DFT results

DFT (r2SCAN) gives Ca<sub>2</sub>RhGa<sub>7</sub> (P-4m2) a volume-normalised absorption cross-section of a small spherical particle in water over 400–700 nm of 12 μm²/μm³ and a volume-normalised absorption cross-section of a small spherical particle in water over 700–1350 nm of 5.8 μm²/μm³.

hybrid DFT (HSE06) predicts that Fe<sub>3</sub>(SO<sub>4</sub>)<sub>4</sub>·2H<sub>2</sub>O (P2<sub>1</sub>/c) has a theoretical E<sub>g</sub>^dir of 1.09 eV.

r2SCAN+rVV10 predicts that AuSn<sub>2</sub>Se (R-3m) has a 11 component of the elastic stiffness tensor in Voigt notation of 87.7 GPa, a 12 component of the elastic stiffness tensor in Voigt notation of 44.7 GPa, a 13 component of the elastic stiffness tensor in Voigt notation of 64.2 GPa, a 33 component of the elastic stiffness tensor in Voigt notation of 110 GPa, a 44 component of the elastic stiffness tensor in Voigt notation of 39.4 GPa and a 14 component of the elastic stiffness tensor in Voigt notation of 16.7 GPa.

DFT (r2SCAN) gives Sr<sub>2</sub>Pt<sub>3</sub>Cu (R-3m) an EFG V<sub>zz</sub> (Sr) of -0.57 ×10²¹ V/m², an EFG asymmetry parameter η at the Sr site of 0.00, a magnitude of the Sr quadrupole coupling constant of 4.21 MHz, a highest pure quadrupole resonance frequency of strontium of 0.701 MHz, an EFG V<sub>zz</sub> (Cu) of -5.24 ×10²¹ V/m² and an EFG asymmetry parameter η at the Cu site of 0.00.

r2SCAN+U shifted to the HSE06 gap gives Ba<sub>2</sub>YCr<sub>3</sub>O<sub>7</sub> (Pmmm) a refractive index along the a axis at 589 nm of 2.51, a refractive index along the b axis at 589 nm of 2.42 and a refractive index along the c axis at 589 nm of 3.39.

DFT (r2SCAN) gives filled skutterudite GdFe<sub>4</sub>P<sub>12</sub> an optical reflectivity R at 450 nm of 45 %, an optical reflectivity R at 550 nm of 47 %, an optical reflectivity R at 633 nm of 45 % and an optical reflectivity R at 650 nm of 45 %.

DFT (r2SCAN) gives CaYS<sub>2</sub> (P4/mmm) a theoretical band gap of 0.00 eV.

r2SCAN+U predicts that CuMnCr<sub>2</sub>O<sub>6</sub> (P1) has a number of electrons in occupied 3d states per Cu atom of 9.2, a band center ε_3d − E<sub>VBM</sub> of occupied Cu states of -4.05 eV, a number of electrons in occupied 3d states per Mn atom of 4.8, a band center ε_3d − E<sub>VBM</sub> of occupied Mn states of -4.81 eV, a number of electrons in occupied 3d states per Cr atom of 4.1 and a band center ε_3d − E<sub>VBM</sub> of occupied Cr states of -2.69 eV.